First-principles data

[PET-OMat-S (machine-learned potential)] PbGa2HgBr4 (space group C2/m, monoclinic): volume = 34 Å3/atom
[LDA] ZnHfAl (space group I4mm, tetragonal): N(E) within ~0.2 eV of EF = 0.521 states/eV per atom, mean Fermi speed = 5.081 10⁵ m/s